At the TASK on r2SCAN+rVV10 geometries level, a ferroelectric o-phase (Pca21) ZrO$_{2}$ (001) layer between two grounded W (110) contacts (8 cation planes thick, bcc W strained to fit the film, abrupt single-domain model, polarization counted from cubic fluorite, with 1/2 O removed for each outermost cation at its top interface) (remark: not checked against measurements; such voltages were far off in lab checks, mostly with the wrong sign) shows a built-in potential at zero displacement field (top minus bottom electron barrier) of -0.37 V.